First-principles data

Q: What does HSE06 give for the Sb_Bi defect (site 2 of 2) in BiTaO4 (#2) (1 in 4)?
A: The lattice constant a is 5.576 Å, the lattice constant b is 7.674 Å, the lattice constant c is 7.880 Å, the mean distance from the doped site to its 7 nearest neighbours is 2.459 Å and the change in volume per atom is 0.331 %.

Task: estimate the rVV10 result for the V_Te (q = 0) defect (site 5 of 6) in BiSb2GaTe6 (#8) (30-atom cell).
Answer: mean outward shift of the defect site's first shell of neighbours -0.264 Å and largest shift of a host atom 0.599 Å

Q: What does PET-OMat-S (machine-learned potential) give for a (11-20) slab of MgPbSSe (#187) (8.0 Å film)?
A: The surface energy is 0.18 J/m2.

Task: estimate the r2SCAN result for Cl substituting for O (site 4 of 8) in NbWV2O8 (Cm) (1 in 24).
Answer: substitution energy 3.56 eV